Calculated properties

According to CCSD(T)//ωB97X-D3(BJ), the gas-phase dissociative ionization e⁻ + CF3CO → CF3⁺ + CO + 2 e⁻ (parent molecule: trifluoroacetyl radical) (remark: not checked against measurements) has a reaction threshold energy from thermochemistry at 0 K of 9.24 eV. According to LDA on PBEsol geometries, structurally amorphous Mo₆₀Si₁₅N₂₅ (structure obtained by quenching the liquid) (remark: a learned potential made the glass) has a D(E_F) of 0.58 states/(eV atom). According to r²SCAN, an O atom (bonded to 1 In and 2 Zn; 2.59 Å from the defect) at interstitial H (charge -1; as H on metal; nearest metals In at 1.8 Å, Zn at 2.1 Å, In at 2.8 Å, Ga at 3.1 Å and Zn at 3.3 Å) in amorphous InGaZnO4 (cooled at 270 K/ps) (remark: not checked against measurements; a learned potential made the glass; usually not the lowest form at this charge; includes a lasting rearrangement of the glass; without the cell's charged background, about 0.2 eV higher per unit of positive charge; with the core hole its sign may differ) has an initial-state O 1s core-level binding energy shift relative to the O average in the defect-free film of -0.44 eV and an initial-state oxygen 1s core-electron binding energy minus that of the same atom without the defect of -0.24 eV. At the LDA level, wurtzite-type GaN with lutetium substituted on 16.7% of the cation sites ((0001) film, +2% biaxial strain, Ga₄₀Lu₈N₄₈ SQS cell, homogeneous polarization switching via the h-BN-like structure) (remark: the same calculation in r2SCAN+rVV10 missed its lab check; real films switch at far lower fields) shows an E_c,int from the path's maximum slope, forward direction of 29.4 MV/cm and an intrinsic E_c from the steepest slope of the path (backward) of 29.8 MV/cm. At the r²SCAN level, an O atom (bonded to 4 In; 3.28 Å from the defect) at an O vacancy (charge +2; the missing O was bonded to 3 In; nearest metals In at 2.2 Å, In at 2.4 Å, In at 2.6 Å, In at 3.2 Å and In at 3.6 Å) in amorphous In2O3 (remark: such values missed their lab check; a learned potential made the glass) shows a C_Q (e²qQ/h) of ¹⁷O of 1.33 MHz and an EFG asymmetry parameter η of 0.41. According to ωB97M-V//ωB97X-D3(BJ), the gas-phase dissociative ionization e⁻ + HfCl2(NEtMe) → HfCl2⁺ + NEtMe + 2 e⁻ (remark: not checked against measurements) has a reaction threshold energy from thermochemistry at 0 K of 11.58 eV. According to harmonic transition-state theory on r2SCAN+rVV10//rev-vdW-DF2, the elementary step CH₃* → CH₂* + H* over Rh(111) in the presence of 7.9 preadsorbed CH₃ species per nm² (lateral cell area: 1.01 nm²) (remark: the same calculation in rev-vdW-DF2 missed its lab check on clean surfaces' barriers; the layer rearranges into a higher form than its reference, and a lower one may exist; the search may have missed a lower arrangement of the layer; the slab's lower magnetic state isn't used) has a log10(k_f/s⁻¹) at 200 °C of 9.5, a log10(k_f/s⁻¹) at 300 °C of 10.1, a log10(k_f/s⁻¹) at 400 °C of 10.5 and a common logarithm of the rate constant of the back reaction in s⁻¹ per site, at 300 °C and unit coverages of 10.1. At the GGA-PBEsol level, a rutile cell of 8 TiO₂ formula units with 2 Ti replaced with Ga and 1 O atom removed (most stable configuration found, (110)-oriented film coherently strained on RuO₂, P1 symmetry, ideal rutile axes with a ≤ b) (remark: the same calculation in r2SCAN+rVV10 missed its lab check; for one orientation of the dopants; the cell is polar, so this may be a frozen ferroelectric's response; r2SCAN+rVV10 missed a lab check of how strain shifts anatase's soft mode; undoped rutile TiO2 comes out much too soft) shows a soft-mode frequency along the a axis of 75 1/cm, a b-axis soft-mode frequency of 75 1/cm, a soft-mode frequency along the c axis of 117 1/cm, a proportion of the ionic dielectric response along a arising from the soft phonon of 0.29, a relative weight of the soft mode in the phonon part of the permittivity (E ∥ b) of 0.22 and a soft-mode share of the c-axis lattice permittivity of 0.31. At the r2SCAN+rVV10 level, polar orthorhombic (Pca21) Hf0.75Zr0.25O2 with Ga on 6.25% of the cation sites and compensating vacancies on 1.56% of the O sites (stress-free, one quasi-random Hf23Zr7Ga2O63 cell, single domain, axis 1 the long one and 3 along the polarization as counted from fluorite) shows a clamped-ion term e33^(0) of 0.58 C/m2, a piezoelectric tensor component e33, internal-displacement contribution of -1.89 C/m2 and a C33 (clamped-ion) of 449 GPa. At the r²SCAN level, a free-standing 0.8 nm diameter [0001] nanowire of Ru [P63/mmc] (16 atoms per repeat) (remark: magnetic here, unlike the bulk, perhaps spuriously) shows an electronic density of states at the Fermi energy, N(E_F) of 0.606 states/(eV atom). According to CCSD(T)//PBE0-D3(BJ), the gas-phase reaction RhF5 → RhF4 + F (remark: not checked against measurements; a large T1 diagnostic) has a 298 K enthalpy of reaction of 132.0 kJ/mol. According to r2SCAN+rVV10, one Kr atom in low-density amorphous form of SiO₂ (guest at the saddle point in one glass model's migration bottleneck, inside a ring with 10 Si and 10 O members, centred 2.87 Å from the nearest atom before gas insertion, tightest contact Kr to O 3.01 Å) (remark: the glass is a bond-switching model) has a highest harmonic frequency from the guest-only partial Hessian of 110 1/cm and a 2nd highest harmonic normal-mode frequency of the gas species with the glass network fixed of 60 1/cm. At the a collision-limit estimate on ωB97M(2)//PBE0-D3(BJ) with Lindemann falloff level, the gas-phase reaction PtF3 → PtF2 + F (remark: not checked against measurements; spin-orbit coupling is treated only roughly) shows an upper-limit log10 k (k in s⁻¹) at 300 °C with 100 Pa of N₂ as bath gas of -8.0. According to PBEsol on rescaled r2SCAN geometries, aluminum (Al) [Fm-3m] (remark: not checked against measurements) has an area-normalized bulk ballistic conductance G_bal/A along [1-10] at 300 K of 1.46 ×10¹⁵ S/m². According to r2SCAN with HSE06 band edges, an interstitial P atom in hafnon (hafnium silicate) (chemical potentials referenced to the elemental phases) (remark: a lower state may be missing; an unsure finite-size correction; not checked against measurements) has a defect formation energy E^f for a mid-gap Fermi level of 6.68 eV and an energetically most favorable charge state, Fermi level halfway between VBM and CBM of 3 e. At the rev-vdW-DF2 level, the reaction SiH3Cl* → SiH2Cl* + H* on Si-terminated PtSi(011) (axes b < a < c) (remark: this method missed its lab check) shows a barrier height from the adsorbed reactant to the transition state of 0.33 eV and a transition-state level on the energy profile, with the gas-phase reactant as zero of 0.01 eV. At the ωB97X-D3(BJ) level, gaseous SeOF2⁻ (doublet, anion of: difluorooxoselenium) shows a vibrational wavenumber in the harmonic approximation (mode 1 out of 6, lowest first) of 151 1/cm, a vibrational wavenumber in the harmonic approximation (mode 2 out of 6, lowest first) of 205 1/cm, a vibrational wavenumber in the harmonic approximation (mode 3 out of 6, lowest first) of 331 1/cm, a vibrational wavenumber in the harmonic approximation (mode 4 out of 6, lowest first) of 403 1/cm, a vibrational wavenumber in the harmonic approximation (mode 5 out of 6, lowest first) of 428 1/cm and a vibrational wavenumber in the harmonic approximation (mode 6 out of 6, lowest first) of 962 1/cm. According to r²SCAN, an O atom (bonded to 3 In; 2.45 Å from the defect) at an O vacancy (charge 0; the missing O was bonded to 3 In and 1 Ga; nearest metals Ga at 1.7 Å, In at 2.0 Å, In at 2.5 Å, In at 2.7 Å and In at 3.2 Å) in amorphous In-Ga oxide (In:Ga = 1:1) (remark: such values missed their lab check; a learned potential made the glass; it may ionize in a larger cell) has a C_Q (e²qQ/h) of ¹⁷O of 4.80 MHz and an EFG asymmetry parameter η of 0.55. According to HSE, a native O interstitial in baddeleyite-type hafnium oxide (charge +1, spin 1/2, about C1 symmetry, nucleus: O with 1 O at 1.38 Å and 3 Hf at 2.17 to 2.77 Å, part of the defect and with the most spin) has a ¹⁷O principal hyperfine coupling constant (smallest in magnitude) of 57.8 MHz, an intermediate-magnitude principal value of the ¹⁷O hyperfine tensor of 59.6 MHz, a ¹⁷O A-tensor eigenvalue of largest magnitude of -248 MHz and a core-polarisation term of the isotropic ¹⁷O HFCC of 88.4 MHz. At the r²SCAN level, interstitial Si in Mo5Si3 [I4/mcm] (remark: this method missed its lab check on diffusion in compounds) shows an E_m in the basal plane of 1.37 eV, an activation energy for diffusion in the basal plane (formation + migration), stoichiometric crystal at 300 °C of 6.32 eV, a migration barrier along c of 0.22 eV and a Q∥c (formation plus migration), stoichiometric crystal at 300 °C of 5.17 eV. According to r²SCAN, an SnS-type monolayer of GeS (at +1% biaxial strain, in a form with no polar shift, on the polar form's lattice) (remark: not checked against measurements) has a ΔE vs. the polar structure of 1049.65 meV per 4-atom cell. According to r2SCAN+rVV10 with HSE06 band edges + a hydrogenic model with r2SCAN's band mass, Sb at the S position in tungstenite (tungsten disulfide) [P6₃/mmc] (optimal growth conditions for doping, Sb at 0 eV and S at -1.37 eV on a chemical-potential scale where the pure elements are 0) (remark: not converged with the cell's size; not checked against measurements) has an energy of formation for net charge 0 with the electron chemical potential at the VBM of 1.69 eV. According to r²SCAN, the asymmetric 105° grain boundary (-1 -7 0)/(0 0 1) in C49 ZrSi2 has an excess volume per unit interface area of 0.14 Å, a shortest silicon-silicon distance of 2.26 Å, a minimum Si-Zr distance of 2.66 Å and a shortest zirconium-zirconium distance of 3.51 Å. At the HSE level, an interstitial N atom in diamond (carbon) (charge 0, spin 1/2, about C2v symmetry, nucleus: N with 3 C at 1.27 to 1.38 Å, part of the defect, 1.27 Å from the atom with the most spin) shows a spin-up minus spin-down p occupation in the atom's PAW sphere of -0.010 electrons.